DFT results

amorphous In-Ga-O with In:Ga = 1:2, O atom (neighbours Ga at 2.02 Å (which has 5 O), In at 2.07 Å (5 O), In at 2.11 Å (5 O), Ga at 2.20 Å (5 O); 2.73 Å from the defect) at an O vacancy (charge 0; the missing O was bonded to 2 In and 2 Ga; nearest metals Ga at 1.5 Å, In at 1.9 Å, In at 2.3 Å, Ga at 2.5 Å and Ga at 3.4 Å)
functional: LAK on r2SCAN geometries
remark: such values missed their lab check; a learned potential made the glass
¹⁷O quadrupole coupling constant (C_Q): 2.51 MHz
asymmetry parameter η of the electric field gradient tensor: 0.50

aqueous-phase Si–H hydrolysis by H2O in the SiH(SiH3)2-H cluster model of Si, alt. to lowest path found, direct mechanism with no adduct intermediate, pure H₂O, 4 additional explicit H₂O
functional: ωB97M-V/SMD//B3LYP-D4
remark: this method missed its lab check
Gibbs free energy barrier at 25 °C (largest rise from the reactants or any preceding minimum): 129.5 kJ/mol

MgPd2 (Pnma, no. 62), r2SCAN-optimized geometry with lattice parameters b < a < c
functional: LAK + Boltzmann transport with a constant mean free path
remark: the same calculation in r2SCAN missed its lab check; so anisotropic that a polycrystal's value can lie far from the mean
ordinary Hall effect (OHE) coefficient in a weak a-axis magnetic field at 295 K (negative for electrons): -5.28 ×10⁻¹⁰ m³/C
initial slope dρ_H/dB of the ordinary Hall resistivity for B ∥ b at 295 K (negative if electron-like): -2.11 ×10⁻¹⁰ m³/C
ordinary weak-field Hall coefficient at 295 K with the field along the c axis (negative for electron-like carriers): -2.13 ×10⁻¹⁰ m³/C
orientationally averaged weak-field ordinary Hall coefficient at 295 K: -3.17 ×10⁻¹⁰ m³/C

L12 scandium trialuminide, substitutional Rh impurity at the Sc site (RhSc)
functional: DFT (PBEsol)
remark: not checked against measurements
formation energy relative to the unstrained crystal at -1.5% hydrostatic volume strain: -33 meV
formation energy relative to the unstrained crystal at +1.5% hydrostatic volume strain: 29 meV
ΔEf at -2% biaxial strain in the (001) plane, lowest-energy defect orientation: -185 meV
ΔEf at +2% biaxial strain in the (001) plane, lowest-energy defect orientation: -24 meV
E_form(ε = -1%) − E_form(ε = 0), uniaxial σ ∥ [100], lowest-energy orientation: -37 meV
E_form(ε = +1%) − E_form(ε = 0), uniaxial σ ∥ [100], lowest-energy orientation: -32 meV

diamond cubic Si (Fd-3m), Ga on Si's site next to interstitial Fe, charge +1, spin 2, about Cs symmetry, nucleus: Si with 4 Si at 2.36 to 2.40 Å and 1 Fe at 2.89 Å, 2.89 Å from the atom with the most spin, mean of 2 alike
functional: HSE06 hybrid DFT
remark: the isotropic part lacks core polarization
smallest-magnitude principal value of the ²⁹Si hyperfine tensor: -4.86 MHz
²⁹Si principal hyperfine coupling constant (intermediate in magnitude): -4.88 MHz
silicon-29 hyperfine interaction along the principal axis of strongest coupling: -6.62 MHz

ZnO(0001) (wurtzite, hydroxylated, bridging OH 5.6/nm²), band of the bend of OH bonded to Mo and Zn (the higher in wavenumber of 2 such; one mode per cell) at the reacting site after the step O-H* + MoO2Cl2 → O-MoO2Cl* + HCl, A_cell = 1.1 nm²
functional: rev-vdW-DF2
remark: such values missed their lab check in r2SCAN+rVV10; the slab has an unscreened polarization field; the product may have lower forms
harmonic vibrational frequency: 879 cm^-1

monoclinic ZrO2, space group P21/c, doped with nickel (6.25% of cation sites) and containing 3.12% compensating oxygen vacancies, fully relaxed Zr30Ni2O62 supercell, one special quasi-random structure
functional: r2SCAN+rVV10
calculated density: 5.712 g/cm^3
effective IR-active phonon frequency: 350 cm^-1

Ru (elemental ruthenium), diffusion of Ru-site Pd via Ru vacancies, path: the lowest for long-range travel
functional: RPBE
remark: a rival form or path lies close; the same calculation in PBEsol missed its lab check
ΔVm (> 0 if the migration barrier rises under compression): 2.7 Å³
strain derivative of the migration barrier for biaxial strain in the (001) plane (tensile positive): -76 meV/%
(∂Em/∂ε)_min over orientations, uniaxial stress along [100], tension positive: -52 meV/%
upper limit over orientations of the slope of hopping barrier versus tensile strain, uniaxial loading along [100]: 20 meV/%

gaseous TaHCl2, name: dichlorohydridotantalum
functional: PBE0-D3(BJ)//ωB97X-D3(BJ)
remark: the singlet is spin-contaminated, so the true gap is probably about twice this
relative electronic energy of the singlet (triplet = 0): 0.25 eV

an interstitial O2 molecule in amorphous In2O3, at a site beside a void where it rests at charge 0 as a triplet O2 molecule, with O bonded to no metal, and O bonded to no metal, Fermi level at the conduction band minimum, against O2 gas
functional: HSE06 hybrid DFT
remark: a learned potential made the glass; not checked against measurements, and a related check on crystals missed; without dispersion; one site in one model; includes a lasting rearrangement of the glass
charged-state formation energy (q = -2): 1.34 eV

Hg segregated at the Σ9 (221)[1-10] symmetric tilt grain boundary in fcc Al, A = 0.96 nm² per solute
functional: r2SCAN meta-GGA
remark: not checked against measurements
free-surface segregation energy, ΔE_seg^FS, relative to substitutional solute in bulk Al, for the lowest-energy site on either fracture surface (negative = segregation favored): -1.08 eV

wurtzite AlN with B on 4.17% of the cation sites, (0001) film at 0% biaxial strain, one quasi-random Al46B2N48 cell, uniform polarization reversal through the layered hexagonal structure
functional: r2SCAN+rVV10
remark: this method missed its lab check; real films switch at far lower fields
intrinsic switching field from the maximum slope of the energy path, forward: 37.8 MV/cm
intrinsic coercive field from the maximum slope of the switching path, backward: 37.8 MV/cm

beta-carborundum, Ar(i) migration, path: the lowest for long-range travel, charge 0
functional: r2SCAN meta-GGA
remark: not checked against measurements
lowest principal value of the migration dipole tensor, P_saddle − ⟨P_ground⟩ with the ground state averaged over its orientations (positive when it dilates the lattice): -13.0 eV
middle eigenvalue of ΔP = P_saddle − ⟨P_ground state⟩, with ⟨ ⟩ the average over orientations (positive for lattice expansion): 2.3 eV
largest principal value of the saddle-point elastic dipole tensor relative to the orientationally averaged ground-state dipole tensor (positive for lattice expansion): 23.9 eV

lanthanum and cerium co-doped monoclinic HfO2 (P21/c) on 6.25% and 3.12% of cation sites respectively, with 1.56% of O sites vacant for charge compensation, fully relaxed Hf29La2CeO63 supercell, one special quasi-random structure
functional: r2SCAN+rVV10
effective coordination number around La: 6.6
mean La bond length: 2.377 Å
effective coordination number around Hf: 6.6
mean Hf bond length: 2.128 Å
effective coordination number around Ce: 6.3
mean Ce bond length: 2.264 Å

gas-phase reaction AlMe2F → AlMeF + Me
functional: a collision-limit estimate on ωB97M(2)//PBE0-D3(BJ)
remark: not checked against measurements
upper-limit estimate of log10(k∞ / s⁻¹) at T = 200 °C: -21.2
upper-limit estimate of log10(k∞ / s⁻¹) at T = 300 °C: -14.4
upper-limit estimate of log10(k∞ / s⁻¹) at T = 400 °C: -9.7

one bismuth atom on free-standing monolayer 1H-WSe2 with one tungsten vacancy, transition-state structure for through-plane migration across the sheet
functional: r2SCAN+rVV10
signed height from the midplane of the layer, positive above: -1.74 Å
QB(Bi): 0.77 e
Bi magnetic moment (Hirshfeld): 0.60 μB
total magnetization: 1 μB
shortest Bi–Se distance d_min: 2.60 Å
deformation energy of the sheet: 2.24 eV

Si0.5Ge0.5(100)-(2×1) with its dimer atoms each bearing one H, etch step (*Ge)(*GeH)(*Si)SiH + HCl(g) → (*Ge)(*GeH)(*Si)SiCl + H2(g) (HCl replacing H), site with one Si atom initially bonded to one H (1.49 Å), one Si (2.36 Å) and two Ge (2.40, 2.45 Å), 1.22 nm² surface cell
functional: transition-state theory on r2SCAN+rVV10
remark: this method missed its lab check on barriers; one random arrangement of the alloy
log10(rate/s⁻¹) per free site, from the gas at 1 Torr and 25 °C: -14.1
log10(rate/s⁻¹) per free site, from the gas at 1 Torr and 250 °C: -6.6
log10(rate/s⁻¹) per free site, from the gas at 1 Torr and 600 °C: -2.4
log10 of the kinetic constant in s⁻¹ for the adsorbed molecule passing over the barrier at 25 °C: -7.4
log10 of the kinetic constant in s⁻¹ for the adsorbed molecule passing over the barrier at 250 °C: 1.1

amorphous In-Ga-O (In:Ga = 1:1)
functional: TASK
remark: a learned potential made the glass; not checked against measurements
average electron effective mass: 0.290 m0

amorphous Ga-Zn-O with Ga:Zn = 2:1, O atom (bonded to 3 Ga; 2.88 Å from the defect) at an O vacancy holding one H (charge +1; as H on metal; the missing O was bonded to 2 Ga and 2 Zn; nearest metals Ga at 1.8 Å, Zn at 2.1 Å, Ga at 2.4 Å, Zn at 2.6 Å and Ga at 3.4 Å)
functional: r2SCAN meta-GGA
remark: such values missed their lab check; a learned potential made the glass
¹⁷O quadrupole coupling constant (C_Q): 6.12 MHz
asymmetry parameter η of the electric field gradient tensor: 0.37

gaseous ZnH(SMe), name: hydrido(methanethiolato)zinc
functional: PBE0-D3(BJ)//ωB97X-D3(BJ)
remark: not checked against measurements
vertical ionization energy: 8.83 eV
adiabatic ionization potential: 8.66 eV
EA_ad: 0.19 eV
vertical electron detachment energy of the anion: 1.02 eV

hexagonal lanthanum(III) oxide, substitutional Re impurity at the La site (ReLa)
functional: HSE06 hybrid DFT
remark: spin-orbit coupling matters here, and is left out; less sure for a partly filled d or f shell; r2SCAN misplaces the host's 4f levels; the host's gap may be too narrow
(-/0) acceptor level above the valence band: 3.43 eV
(-/0) acceptor level below the conduction band: 1.84 eV
(2-/-) double acceptor level above the valence band: 4.63 eV
(2-/-) double acceptor level below the conduction band: 0.65 eV
(4-/2-) transition level above the valence band: 4.74 eV
(4-/2-) transition level below the conduction band: 0.54 eV

low-density a-InGaZnO4 model with ρ = 5.53 g·cm⁻³, In atom (bonded to 6 O; 3.66 Å from the defect) at an O vacancy holding one H (charge -1; as H on metal; the missing O was bonded to 3 In and 1 Ga; nearest metals Ga at 1.9 Å, In at 2.6 Å, In at 2.7 Å, In at 3.1 Å and Ga at 3.2 Å)
functional: r2SCAN meta-GGA
remark: not checked against measurements; a learned potential made the glass; metals trap two of the electrons, and in HSE06 such forms are almost never as stable as charge +1; includes a lasting rearrangement of the glass; without the cell's charged background, about 0.2 eV higher per unit of positive charge; with the core hole its sign may differ
initial-state In 1s core-level shift (CLS) from the mean In binding energy in the defect-free film: -0.23 eV
change in the atom's initial-state In 1s binding energy on introducing the defect: 0.00 eV

gaseous TiCp(OH)3, name: (cyclopentadienyl)trihydroxotitanium
functional: binary-encounter-Bethe (BEB) theory on Hartree-Fock orbitals with an ωB97M-V threshold
remark: not checked against measurements; Hartree-Fock's electronic state may differ from DFT's
k_ion (Maxwellian electrons, kBT = 2 eV): 4.1e-16 m³/s
k_ion (Maxwellian electrons, kBT = 3 eV): 3.1e-15 m³/s
k_ion (Maxwellian electrons, kBT = 5 eV): 2.1e-14 m³/s
k_ion (Maxwellian electrons, kBT = 10 eV): 1.1e-13 m³/s

interstitial O2 in a-InGaZnO with In:Ga:Zn = 3:1:2, at a site beside a void where it rests at charge 0 as a triplet O2 molecule, with O bonded to Zn at 2.48 Å, and O bonded to In at 2.46 Å
functional: HISS
remark: a learned potential made the glass; not checked against measurements, and a related check on crystals missed; one site in one model
effective correlation energy U_eff: 0.34 eV